Calculated properties

Calculations on cubic cobaltosic oxide with HSE06+D3 (remark: D3 may have made this false; the highest of several) yield a wavenumber of the LO mode at the zone centre of 760 cm-1.